First-principles data

1T-HfS2, 2D sheet, 1 layer by MS2 -> electron affinity 5.10 eV
rhombohedral SrNiF6(11-20) (space group R-3m), 3.6 Å film by HISS -> electron affinity 6.41 eV
tetragonal Cs2AuH5(100) (space group I4mm), 9.3 Å film by HSE06 -> electron affinity 1.17 eV
InGeBr3 (space group R-3), (10-11) surface, 12.2 Å film by r2SCAN -> electron affinity 3.37 eV